Task: estimate the r²SCAN result for Sr2Ag [Pnnm] (at 2 GPa).
Answer: longest Ag bond length in the first coordination shell 3.118 angstrom and relative change in volume ΔV/V0 -8.811 %

Task: estimate the r²SCAN result for Ag2ZnSiS4 [Pc] (+3% biaxial strain in the (010) plane).
Answer: longest Ag bond length in the first coordination shell 2.780 angstrom and out-of-plane strain normal to (010) -3.346 %